compound  system  method  remark  d_min(Mg–C) [Å]  longest Mg-C bond distance [Å]  minimum adsorbate–substrate bond length d(Mg–Cu) [Å]  Mg-Cu bond length to surface (max) [Å]  height h above the top non-H atom of the adsorbate-free slab [Å]
clean Cu(100) surface  Mg atom (in C5H5Mg; bonded to 5 C, and to 4 Cu of the surface) of reacted MgCp2 (split into C5H5Mg (on Cu) and C5H5 (on Cu)), coverage 0.99 × 10¹⁴ cm⁻²  r2SCAN+rVV10  other products may be lower  2.34  2.35  2.69  2.79  2.1